Simulation summary

* splitting of the Ge-Ge bond by HF under aqueous conditions in the GeH(GeH3)(OH)-GeH3 cluster representing germanium, plus 3 explicit H2O, etchant conc. 1 M, proceeding directly with no adduct on a path other than the lowest found: PBE0-D3(BJ)/SMD//B3LYP-D4 (remark: this method missed its lab check; ωB97M-V's barriers for Ge and SiGe are far above those from measured etch rates) Gibbs free energy barrier at 25 °C (largest rise from the reactants or any preceding minimum) 139.1 kJ mol⁻¹
* Ga-O bond breaking by HCl(aq) in Ga2O3 modeled as a Ga(OH)F(H2O)-OGa(OH)2(H2O) cluster, reactants plus 3 explicit H2O, preformed etchant complex conc. 1 M, incoming group attaches to the metal first: LC-ωPBE-D3(BJ)/SMD//B3LYP-D4 (remark: this method missed its lab check; the metal has fewer neighbors than in many solids, so may react far more easily than its film; the metal may hold too few waters; ωB97M-V's barriers on metals are below measured ones; forms with a further bridge, which can be much lower, were left out) Gibbs free energy barrier at 25 °C (largest rise from the reactants or any preceding minimum) 44.2 kJ mol⁻¹, lg(k/s⁻¹) per bond from Eyring theory at 25 °C and c(preassociated etchant) = 1 mol/L 5.1
* aqueous cleavage of the In-O bond of In(OH)2(H2O)-OSn(OH)3 (a cluster model of an oxide of In, Ga, Zn or Sn, such as IGZO or ITO) by OH⁻, reactants plus 3 explicit H2O, etchant conc. 1 M, hydrolysis route: LC-ωPBE-D3(BJ)/SMD//B3LYP-D4 (remark: this method missed its lab check; the metal has fewer neighbors than in many solids, so may react far more easily than its film; the metal may hold too few waters; ωB97M-V's barriers on metals are below measured ones; forms with a further bridge, which can be much lower, were left out) Gibbs free energy barrier at 25 °C (largest rise from the reactants or any preceding minimum) 37.8 kJ mol⁻¹, log10 of the pseudo-first-order Eyring rate constant per bond in s⁻¹ at 25 °C and 1 mol/L etchant 6.2
* neutral hydrolysis of the Si-N bond in the silicon oxynitride cluster model Si(OSiH3)2(OH)-NHSiH3 in water, microsolvated by 3 additional waters, in pure water, associative channel, not the lowest located: ωB97M-V/C-PCM//B3LYP-D4 (remark: this method missed its lab check; ωB97M-V's Si-N barriers are far below those from measured etch rates) Gibbs free energy barrier at 25 °C (largest rise from the reactants or any preceding minimum) 92.1 kJ mol⁻¹